Formula & Case & Method & Remark & Thermochemical threshold E_th(0 K) [eV] \\
\hline
the gas-phase dissociative electron attachment e⁻ + La(tBu)Cl2 → La(tBu)Cl⁻ (rearranged) + Cl & - & CCSD(T)//ωB97X-D3(BJ) & not checked against measurements; spin-contaminated & 4.27 \\
gas-phase dissociative ionization e⁻ + SiF3(iPr-amd) → SiF3 + iPr-amd⁺ (rearranged) + 2 e⁻ & iPr-amd: N,N'-diisopropylacetamidinato & B2GP-PLYP-D3(BJ)//ωB97X-D3(BJ) & not checked against measurements & 10.22 \\
gas-phase e⁻ + SbCl3(C5H5N) → [SbCl2(C5H5N)]⁺ + Cl + 2 e⁻ & py: pyridine & r2SCAN-D4//ωB97X-D3(BJ) & not checked against measurements & 9.45 \\
the gas-phase dissociative electron attachment e⁻ + Hf(OMe)4(NCMe) → Hf(OMe)3(NCMe)⁻ + OCH3 & NCMe: acetonitrile & r2SCAN-D4//ωB97X-D3(BJ) & not checked against measurements & 2.53 \\
gas-phase dissociative ionization e⁻ + Hf(GeH3)(NMe2)3 → Hf(NMe2)3 + GeH3⁺ + 2 e⁻ & - & PBE0-D3(BJ)//ωB97X-D3(BJ) & not checked against measurements & 11.13 \\
the gas-phase dissociative electron attachment e⁻ + As(NH2)(OtBu)2 → As(NH2)(OtBu) + OtBu⁻ & - & r2SCAN-D4//ωB97X-D3(BJ) & not checked against measurements & 1.36 \\
gas-phase dissociative ionization e⁻ + Sb(OEt)3 → Sb(OEt)2 + OEt⁺ (rearranged) + 2 e⁻ & - & CCSD(T)//ωB97X-D3(BJ) & not checked against measurements & 9.71 \\
Cl⁻ + WCl4·py channel in gas-phase DEA to the pyridine adduct WCl5·py & py: pyridine & r2SCAN-D4//ωB97X-D3(BJ) & not checked against measurements & -0.62 \\
gas-phase dissociative electron attachment e⁻ + GeMe3(dmp) → GeMe2(dmp)⁻ + CH3 & dmp: 3-dimethylaminopropyl & PBE0-D3(BJ)//ωB97X-D3(BJ) & not checked against measurements & 2.14 \\
the gas-phase dissociative ionization e⁻ + Y(NH2)(NEtMe)2 → Y(NEtMe)2⁺ (rearranged) + NH2 + 2 e⁻ & - & PBE0-D3(BJ)//ωB97X-D3(BJ) & not checked against measurements & 8.85 \\
gas-phase EI fragmentation e⁻ + MoCl5{N(SiMe3)2} → MoCl5⁺ + •N(SiMe3)2 + 2 e⁻ & hmds: bis(trimethylsilyl)amido & r2SCAN-D4//ωB97X-D3(BJ) & not checked against measurements & 10.29 \\
gas-phase ion-pair formation e⁻ + SiH3(NMe2) → SiH3⁻ + NMe2⁺ (rearranged) + e⁻ & - & B2GP-PLYP-D3(BJ)//ωB97X-D3(BJ) & not checked against measurements & 8.28 \\
gas-phase dissociative ionization e⁻ + BMe2(acac) → BMe2⁺ + acac + 2 e⁻ & acac: acetylacetonato & PBE0-D3(BJ)//ωB97X-D3(BJ) & not checked against measurements & 11.56 \\
gas-phase dissociative electron attachment e⁻ + Co(vtms)(CO)(NO) → Co(vtms)(CO)⁻ + NO & vtms: vinyltrimethylsilane & B2GP-PLYP-D3(BJ)//ωB97X-D3(BJ) & not checked against measurements; a ground state's spin is unsure; spin-contaminated & 0.80 \\
gas-phase dissociative ionization e⁻ + CoMe(CO)3 → Co(CO)3⁺ + CH3 + 2 e⁻ & - & CCSD(T)//ωB97X-D3(BJ) & not checked against measurements; a large triples correction; a ground state's spin is unsure & 9.44 \\
dissociative electron attachment to gas-phase Cr(OAc)3 forming OAc⁻ and Cr(OAc)2 & - & B2GP-PLYP-D3(BJ)//ωB97X-D3(BJ) & not checked against measurements & 0.29 \\
the gas-phase dissociative ionization e⁻ + ScH(iPr)2 → Sc(iPr)2⁺ (rearranged) + H + 2 e⁻ & - & PBE0-D3(BJ)//ωB97X-D3(BJ) & not checked against measurements & 7.87 \\
the gas-phase dissociative electron attachment e⁻ + SbCl3(py) → SbCl2(py)⁻ (as loosely held pieces) + Cl & py: pyridine & ωB97M-V//ωB97X-D3(BJ) & not checked against measurements & 1.56 \\
gas-phase ion-pair formation e⁻ + Si(nPr)(OMe)3 → Si(nPr)(OMe)2⁺ + OCH3⁻ + e⁻ & - & CCSD(T)//ωB97X-D3(BJ) & not checked against measurements & 9.55 \\
gas-phase dissociative electron attachment e⁻ + HfF4(PMe3) → HfF3(PMe3)⁻ (as loosely held pieces) + F & - & r2SCAN-D4//ωB97X-D3(BJ) & not checked against measurements & 6.55 \\
the gas-phase dissociative electron attachment e⁻ + P(iPr)3 → P(iPr)2⁻ + iPr & - & ωB97M-V//ωB97X-D3(BJ) & not checked against measurements & 1.87 \\
gas-phase dissociative electron attachment e⁻ + CoCp(C4H6) → Co(C4H6) + Cp⁻ & ligand: butadiene & PBE0-D3(BJ)//ωB97X-D3(BJ) & not checked against measurements; the double hybrid and the other functionals disagree; a ground state's spin is unsure & 1.94 \\
gas-phase ion-pair formation e⁻ + AsMe2(NEt2) → AsMe(NEt2)⁺ + CH3⁻ + e⁻ & - & B2GP-PLYP-D3(BJ)//ωB97X-D3(BJ) & not checked against measurements & 8.67 \\
gas-phase dissociative ionization e⁻ + SnMe3(NiPr2) → SnMe3⁺ + NiPr2 + 2 e⁻ & - & B2GP-PLYP-D3(BJ)//ωB97X-D3(BJ) & not checked against measurements & 9.01 \\